- gas-phase reaction IrCp(C2H4)2 → IrCp(C2H4) + C2H4: a collision-limit estimate on ωB97M-V//PBE0-D3(BJ) (remark: not checked against measurements) upper-limit estimate of log10(k_∞ / s⁻¹) at T = 200 °C -3.3, upper-limit estimate of log10(k_∞ / s⁻¹) at T = 300 °C 0.5, upper-limit estimate of log10(k_∞ / s⁻¹) at T = 400 °C 3.2